DFT results

r2SCAN run on Mo [#229], [221] tensile deformation with full transverse and shear relaxation finished: bond length d of the most stretched Mo–Mo pair at a tensile strain of 12.5% = 3.067 Å, bond length d of the most stretched Mo–Mo pair at a tensile strain of 15% = 3.137 Å, bond length d of the most stretched Mo–Mo pair at a tensile strain of 17.5% = 3.205 Å, bond length d of the most stretched Mo–Mo pair at a tensile strain of 20% = 3.272 Å